{"compound": "Ag2GeHgSSe3", "space_group": "Cm", "system": "(010) facet, 12.4 Å thick film", "method": "MS-B86bl", "ionization energy [eV]": 5.8}
{"compound": "CsS2Sc", "space_group": "R3m", "system": "(11-20) facet, 9.6 Å thick film", "method": "HISS", "ionization energy [eV]": 4.6}
{"compound": "AlAs2B4Sb3", "space_group": "Imm2", "method": "PBEsol", "density of states within about 0.4 eV of the Fermi level [states/eV per atom]": 0.118}
{"compound": "CGeSiSn", "space_group": "I212121", "method": "r2SCAN", "lattice constant a [Å]": 5.165, "lattice constant b [Å]": 5.355, "lattice constant c [Å]": 10.37}
{"compound": "GaPdSrZn", "space_group": "R3m", "system": "La atom occupying a Sr lattice site, 1 of 8 replaced", "method": "r2SCAN", "substitution energy [eV]": -0.3}
{"compound": "Ga2Ni3Sc", "space_group": "P63/mmc", "system": "(10-10) facet, 10.5 Å thick film", "method": "PBEsol", "surface energy [J/m2]": 2.1}
{"compound": "Cs5CuAs2", "space_group": "R-3m", "method": "r2SCAN+D3(BJ)-ATM", "hole mass (harmonic mean over directions) [m_e]": 0.883}
{"compound": "Ca6O8Ti", "space_group": "Fm-3m", "system": "N atom occupying an O lattice site (5-fold site), 6.25% N-doped", "method": "vdW-DF-C09", "remark": "doubtful: the cells may be in different spin or electronic states, so their differences needn't come from the stated change", "largest spin moment on one atom [μB]": 0.654}
{"compound": "CN6Nb6W", "space_group": "P3m1", "method": "MS0", "density of states within about 0.4 eV of the Fermi level [states/eV per atom]": 0.144}
{"compound": "CuO4Sr", "space_group": "P-1", "method": "EV93", "remark": "doubtful", "hole mass (harmonic mean over directions) [m_e]": 3.403}
{"compound": "Bi4In5Sn2", "space_group": "P2/m", "system": "(001) facet, 11.0 Å thick film", "method": "WC", "work function [eV]": 4.1}
{"compound": "Co2Sc7Se2", "space_group": "Imm2", "method": "MACE-MPA-0 (machine-learned potential)", "bulk modulus [GPa]": 81}